Within r²SCAN, Ga8 Os4 Zr3 (No. 225) is found to have a formation energy of -0.40 eV per atom.
Within r²SCAN, Ti4AlGe6Si (I-4m2) is found to have a shear modulus of 92 GPa and a Young's modulus of 220 GPa.
Within r2SCAN+DMFT at 600 K, Cs2 Mn3 S4 (No. 72) is found to have a magnetic ions' share of the states at the poorer edge of the gap by DMFT, taken as 0 if there is no gap or a wide band sets it of 42 %.
a (2 1 1)-oriented B3 Ca4 Li1 N6 surface (No. 229) was studied in r²SCAN (remark: may be polar), where its surface energy equals 1.47 J/m².